Computed values

* clean Cu(111) single-crystal surface, ordered monolayer of the carboxylic acid C12H24O2 (R-COOH → RCOO* + ½ H2, R = undecyl), 3.64 molecules per nm², 1 per cell: rev-vdW-DF2 (remark: not checked against measurements) reaction energy per molecule relative to the uncoated surface and gas-phase molecules (negative = favorable) -1.43 eV, ΔE_rxn per unit area (vs uncoated surface + gas, negative if exothermic) -5.2 eV/nm², work function of the bare surface 5.07 eV
* adsorbate-free α-Al2O3(0001), ordered monolayer of the phosphonic acid C11H25O3P (R-PO(OH)2 → RPO3H* + H*, R = undecyl, H* on a surface anion), 5.11 molecules per nm², 1 per cell: BEEF-vdW on rev-vdW-DF2 geometries (remark: not checked against measurements; protons moved, so the layer isn't quite the equation's product; includes a rearrangement of the surface) reaction energy per molecule relative to the uncoated surface and gas-phase molecules (negative = favorable) -3.34 eV